First-principles data

α-tungsten silicide(001) surface, 15.6 Å film
functional: PBE
remark: doubtful: it includes the strain energy of another functional's geometry
γ_surf: 2.52 J/m2

Al4P3As in R3m, germanium-for-arsenic substitution, 1 in 4
functional: PBEsol
energy of substitution: 1.75 eV

TiS3 in P21/m, neutral Ti vacancy, 32-atom cell, Ti-rich
functional: PBE+D3(BJ)
formation energy: 6.89 eV

vacancy-ordered double perovskite cesium hexaiodoplatinate(IV), gallium-for-platinum substitution, 1 in 4
functional: r2SCAN
remark: doubtful
net spin magnetisation per cell: 0.498 Bohr magnetons
maximum site-projected spin moment: 0.031 Bohr magnetons